Calculated properties

| Compound | Space group | System | Theory | Remark | Result |
|---|---|---|---|---|---|
| SnSi5C6 | Pmm2 | Bi substituting for Sn, 1 in 6 | r²SCAN | - | cell length a 3.156 Å; b 9.540 Å; lattice parameter c 4.461 Å; mean distance between the dopant and its 4 nearest neighbours 2.195 Å; relative change in volume per atom 0.397 % |
| tantalum(IV) selenide | - | S-on-Se substitution in a sheet, 1 out of 24 | r²SCAN | doubtful: the cells may differ in a second way, such as a distortion that only some of them made, so their differences needn't come from the stated change | cell length a 3.468 Å; thickness excluding van der Waals radii 3.496 Å; change in the in-plane area per atom 0.024 % |
| CaMg2AsSb | #156 | (11-20) surface plane, 11.2 Å thick | HSE06 | - | average nearest-neighbour interatomic distance 2.760 Å; extent of the slab's atomic coordinates along the surface normal 9.614 Å; shortest interatomic distance 2.607 Å |
| Ru2CuAl3 | P4/nmm | neutral B interstitial, 24-atom cell | r²SCAN | - | largest displacement of a host atom 0.426 Å |
| YRu2Zn2C | #123 | - | BLYP | - | average DOS within approximately ±0.4 eV of the Fermi level 0.487 states/eV per atom |
| La6As2P3Se | P-1 | Sn substituting for As, 1 in 6 | r²SCAN | doubtful: the average over energy may be far from the value at the Fermi level itself, and can even change the other way | average DOS within approximately ±0.4 eV of the Fermi level 0.208 states/eV per atom |
| Cd2Zn2S3Se | Fmm2 | neutral S vacancy (site 2 of 2), 32-atom cell, from the pure elements | r²SCAN+D3(BJ)-ATM | - | formation energy 3.25 eV |
| Zr3GaO | #63 | - | HSE06 | - | average DOS within approximately ±0.4 eV of the Fermi level 0.407 states/eV per atom |
| In3AlSe3S | P1 | - | rev-vdW-DF2 | - | atomic volume 27.8 Å^3/atom |
| MgTaIrZn | F-43m | (110) surface, 8.9 Å film | LDA | - | work function Φ 4.58 eV |
| Ru3IrCu2Al6 | #123 | neutral O interstitial, calculated in a cell of 48 atoms | BEEF-vdW | - | average DOS within approximately ±0.4 eV of the Fermi level 0.480 states/eV per atom |
| La2FeZnC | #123 | - | PBEsol+DMFT | - | largest local d moment surviving at long times in the paramagnet 0.628 μB; max. instantaneous d moment 1.916 μB |
| bismuth vanadium tetraoxide | #60 | (010) surface plane, 5.9 Å thick | rMS-RPBEl | - | EA 4.33 eV |
| FrK2NbO4 | I-42m | - | HSE06 | - | atomic volume 22.4 Å^3/atom |
| Y3C | - | (11-20) slab, thickness ≈ 7 Å, Lu substituted for the outermost Y | SG4 | - | average DOS within approximately ±0.2 eV of the Fermi level 0.946 states/eV per atom |
| TaAlN2 | #156 | (11-20) surface plane, 7.8 Å thick | PET-OMat-S (machine-learned potential) | - | surface energy γ 1.44 J/m^2 |